Calculated properties

fcc Ni, ferromagnetic (111) planes stacked antiferromagnetically
functional: WC
remark: doubtful: it includes the strain energy of another functional's geometry
total energy minus that of the run with ferromagnetic starting moments: 57.21 meV per Ni atom